We ran ωB97M-V/C-PCM//B3LYP-D4 on the aqueous cleavage of the Si-Si bond of SiH2-SiH2 in the ring SiH2(SiH2)5 (a cluster model of amorphous silicon) by HF2⁻ (3 further explicit waters, etchant at 1 mol/L, associative path) (remark: this method missed its lab check; the change with temperature is unreliable) and found that its log10 of the per-bond transition state theory rate in s⁻¹ at 80 °C in 1 M etchant is -4.5.